Simulation summary

At the rVV10 level, GaAlNSb (P3m1, #156) shows a DOS within ~0.2 eV of E_F of 0.285 states/eV per atom.

At the GGA-PBE level, ordered Si0.5Sn0.5 (Fm-3m, #225) (remark: doubtful: the k-mesh, or the interpolation on it, may be too coarse) shows a DOS within ~0.2 eV of E_F of 0.527 states/eV per atom and a mean Fermi velocity ⟨v_F⟩ of 12.75 10⁵ m/s.

At the GGA-PBE level, PtPdNi2Si4 (Pm, #6) (-1.2% (010) biaxial strain) shows a DOS within ~0.2 eV of E_F of 0.329 states/eV per atom, an E_strain of 2.278 meV per atom and a mean biaxial stress (tension positive) of -1.894 GPa.

According to RPBE, MnRuO3 (R3c, #161) ((0001) plane strained biaxially by +2%, remaining dimensions unchanged) (remark: doubtful) has a DOS within ~0.2 eV of E_F of 0.431 states/eV per atom, a DOS spin polarization near E_F of 98.90 % and a maximum local spin moment of 3.697 μ_B.